We ran B3LYP-D4/C-PCM on the H₃PO₄-aided reaction of Si(NH₂)₂F-NHSiH₃ (SiN cluster model) with liquid water to break the Si-N bond (3 extra explicit H2O, [etchant] = 1 M, associative pathway) (remark: this method missed its lab check; probably overstates the barrier, as another protonated group would leave first; ωB97M-V's Si-N barriers are far below those from measured etch rates) and found that its Gibbs energy rise at 25 °C (between the two points that set ωB97M-V's barrier) is 94.1 kJ/mol.